Computed values

Compound	System	Method	Remark	Initial-state O 1s binding-energy shift (relative to its element's mean in the defect-free film) [eV]	Initial-state O 1s binding-energy shift (relative to the same atom without the defect) [eV]
a-InGaZnO (In:Ga:Zn = 1:3:6)	O atom (bonded to 1 Ga and 3 Zn; 2.83 Å from the defect) at interstitial H (charge -1; as H on metal; nearest metals Ga at 1.6 Å, Ga at 2.3 Å, Zn at 2.6 Å, Zn at 3.1 Å and Zn at 3.3 Å)	r2SCAN	not checked against measurements; a learned potential made the glass; usually not the lowest form at this charge; without the cell's charged background, about 0.2 eV higher per unit of positive charge; with the core hole its sign may differ	-0.22	-0.14
amorphous Ga-Zn oxide (Ga:Zn = 5:1)	O atom (bonded to 3 Ga; 2.94 Å from the defect) at interstitial H (charge -1; as H on metal; nearest metals Ga at 1.6 Å, Ga at 2.1 Å, Ga at 3.0 Å, Ga at 3.1 Å and Zn at 3.3 Å)	r2SCAN	not checked against measurements; a learned potential made the glass; usually not the lowest form at this charge; includes a lasting rearrangement of the glass; without the cell's charged background, about 0.2 eV higher per unit of positive charge; with the core hole its sign may differ	-0.01	0.04
amorphous In-Ga-Zn oxide (In:Ga:Zn = 1:3:2)	O atom (bonded to 3 Ga and 1 Zn; 3.44 Å from the defect) at an O vacancy holding two H (charge +2; as one H on metal and a hydroxyl; the missing O was bonded to 2 Ga and 1 Zn; nearest metals Ga at 1.7 Å, Zn at 1.9 Å, Ga at 2.5 Å, Ga at 3.1 Å and In at 3.5 Å)	r2SCAN	not checked against measurements; a learned potential made the glass; without the cell's charged background, about 0.2 eV higher per unit of positive charge; with the core hole its sign may differ	0.20	0.01
amorphous InGaZnO4 of low density (5.53 g/cm³)	O atom (bonded to 1 Ga and 2 Zn; to 1 Ga and 3 Zn without the defect; 3.54 Å from the defect) at an O vacancy (charge +2; the missing O was bonded to 1 Ga and 3 Zn; nearest metals Ga at 2.3 Å, Zn at 2.6 Å, Zn at 3.1 Å, Zn at 3.5 Å and Ga at 3.6 Å)	r2SCAN	not checked against measurements; a learned potential made the glass; without the cell's charged background, about 0.2 eV higher per unit of positive charge; with the core hole its sign may differ	-0.93	-0.46
a-InGaZnO (In:Ga:Zn = 3:1:1)	O atom (bonded to 3 In and 1 Ga; 3.29 Å from the defect) at an O vacancy holding two H (charge +2; as one H on metal and a hydroxyl; the missing O was bonded to 2 In and 2 Zn; nearest metals In at 2.0 Å, Zn at 2.2 Å, In at 2.4 Å, Zn at 2.7 Å and Zn at 3.1 Å)	r2SCAN	not checked against measurements; a learned potential made the glass; without the cell's charged background, about 0.2 eV higher per unit of positive charge; with the core hole its sign may differ	0.32	0.17
amorphous In-Ga mixed oxide with a molar In-to-Ga ratio of 1:5	O atom (bonded to 1 In and 2 Ga; 3.32 Å from the defect) at an O vacancy (charge +2; the missing O was bonded to 1 In and 2 Ga; nearest metals Ga at 2.0 Å, In at 2.4 Å, Ga at 2.5 Å, Ga at 3.4 Å and Ga at 3.7 Å)	r2SCAN	not checked against measurements; a learned potential made the glass; the structure isn't a minimum in HSE06; includes a lasting rearrangement of the glass; without the cell's charged background, about 0.2 eV higher per unit of positive charge; with the core hole its sign may differ	-0.29	-0.30
a-InGaZnO (In:Ga:Zn = 2:2:1)	O atom (bonded to 2 In and 1 Ga; to 2 In, 1 Ga and 1 Zn without the defect; 2.05 Å from the defect) at interstitial H (charge +1; as a hydroxyl; nearest metals Ga at 2.4 Å, In at 2.5 Å, Zn at 2.8 Å, Ga at 2.9 Å and In at 3.4 Å)	r2SCAN	not checked against measurements; a learned potential made the glass; without the cell's charged background, about 0.2 eV higher per unit of positive charge; with the core hole its sign may differ	0.06	-0.02
amorphous Ga-Zn oxide (Ga:Zn = 1:2)	O atom (bonded to 2 Ga and 1 Zn; 3.14 Å from the defect) at interstitial H (charge -1; as a hydroxyl; nearest metals Ga at 2.4 Å, Zn at 2.5 Å, Zn at 2.5 Å, Zn at 2.6 Å and Zn at 3.0 Å)	r2SCAN	not checked against measurements; a learned potential made the glass; it may ionize in a larger cell; metals trap two of the electrons, and in HSE06 such forms are almost never as stable as charge +1; without the cell's charged background, about 0.2 eV higher per unit of positive charge; with the core hole its sign may differ	0.10	-0.12
amorphous In-Zn mixed oxide with a molar In-to-Zn ratio of 1:3	O atom (bonded to 1 In and 3 Zn; 3.09 Å from the defect) at interstitial H (charge -1; as H on metal; nearest metals Zn at 1.7 Å, Zn at 1.7 Å, Zn at 2.6 Å, Zn at 2.6 Å and Zn at 2.7 Å)	r2SCAN	not checked against measurements; a learned potential made the glass; usually not the lowest form at this charge; without the cell's charged background, about 0.2 eV higher per unit of positive charge; with the core hole its sign may differ	0.48	0.01
a-InGaZnO (In:Ga:Zn = 10:1:1)	O atom (bonded to 3 In; to 4 In without the defect; 2.29 Å from the defect) at interstitial H (charge +1; as a hydroxyl; nearest metals In at 2.5 Å, In at 2.6 Å, In at 2.7 Å, In at 2.9 Å and In at 3.1 Å)	r2SCAN	not checked against measurements; a learned potential made the glass; includes a lasting rearrangement of the glass; without the cell's charged background, about 0.2 eV higher per unit of positive charge; with the core hole its sign may differ	0.08	-0.41
a-InGaZnO (In:Ga:Zn = 1:1:2)	O atom (bonded to 1 In and 2 Zn; 3.35 Å from the defect) at interstitial H (charge -1; as a hydroxyl; nearest metals Zn at 2.5 Å, In at 2.6 Å, Zn at 2.6 Å, Zn at 2.9 Å and Zn at 3.0 Å)	r2SCAN	not checked against measurements; a learned potential made the glass; it may ionize in a larger cell; metals trap two of the electrons, and in HSE06 such forms are almost never as stable as charge +1; includes a lasting rearrangement of the glass; without the cell's charged background, about 0.2 eV higher per unit of positive charge; with the core hole its sign may differ	-0.16	-0.05
Ga2O3 with an amorphous structure	O atom (bonded to 4 Ga; to 3 Ga without the defect; 3.40 Å from the defect) at an O vacancy (charge +2; the missing O was bonded to 3 Ga; nearest metals Ga at 2.1 Å, Ga at 2.4 Å, Ga at 3.0 Å, Ga at 3.2 Å and Ga at 3.5 Å)	r2SCAN	not checked against measurements; a learned potential made the glass; the structure isn't a minimum in HSE06; includes a lasting rearrangement of the glass; without the cell's charged background, about 0.2 eV higher per unit of positive charge; with the core hole its sign may differ	-0.33	-0.11